[GGA-PBEsol] RuCo3 (space group P4/mmm), on the lattice of MnCo3 (remark: doubtful): average Ru-site bond length (8 nearest neighbors) = 2.493 Å